First-principles data

At the hybrid DFT (HSE06) level, monoclinic Ba6BiP3 (P21/m) shows a HSE06 conduction-band complexity factor of 1.8, a minimum eigenvalue of the electron effective mass tensor at the HSE06 level of 0.31 m_e, a largest principal electron effective mass (HSE06) of 0.74 m_e, a minimum same-k energy spacing from the lowest conduction band to the next near the conduction band minimum in HSE06 of 0.01 eV, an assured electron Fermi-surface complexity factor Nv*K* at the HSE06 level of 1.6 and an assured conduction-band density of states effective mass at the HSE06 level of 0.69 m_e. According to hybrid DFT (HSE06), calcium-ferrite-type CaGa2O4 (Pnma) has a HSE06 conduction-band complexity factor of 1, a minimum eigenvalue of the electron effective mass tensor at the HSE06 level of 0.29 m_e, a largest principal electron effective mass (HSE06) of 0.37 m_e, a minimum same-k energy spacing from the lowest conduction band to the next near the conduction band minimum in HSE06 of 1.36 eV, an assured electron Fermi-surface complexity factor Nv*K* at the HSE06 level of 1 and an assured conduction-band density of states effective mass at the HSE06 level of 0.32 m_e.